AlB5P6 (Amm2), 6 GPa; PBE+D3(BJ); lattice parameter a 6.061 angstrom; unit-cell parameter b 3.241 angstrom; unit-cell edge length c 17.37 angstrom; calculated density 2.598 g cm⁻³; average nearest-neighbor distance ⟨dNN⟩ 1.865 angstrom; minimum distance from B to its nearest neighbors 1.768 angstrom
Mo2SeTe3 (P3m1), at 2 GPa; rev-vdW-DF2; lattice parameter a 3.446 angstrom; unit-cell edge length c 13.44 angstrom; calculated density 7.856 g cm⁻³; average nearest-neighbor distance ⟨dNN⟩ 2.661 angstrom; minimum distance from Te to its nearest neighbors 2.709 angstrom; maximum first-shell bond length around tellurium 2.721 angstrom
ordered In0.5Al0.5P (R3m), 8 GPa; DFT (PBEsol); lattice parameter a 3.893 angstrom; unit-cell edge length c 19.11 angstrom; calculated density 4.047 g cm⁻³; average nearest-neighbor distance ⟨dNN⟩ 2.340 angstrom; average distance from the P site to its 4 nearest neighbors 2.388 angstrom
Co9NbTi2 (Cmmm), under uniaxial strain of +2.4% in the [100] direction; r2SCAN meta-GGA; lattice parameter a 5.157 angstrom; unit-cell parameter b 15.11 angstrom; unit-cell edge length c 3.519 angstrom; calculated density 8.711 g cm⁻³; average nearest-neighbor distance ⟨dNN⟩ 2.501 angstrom; minimum distance from Nb to its nearest neighbors 2.536 angstrom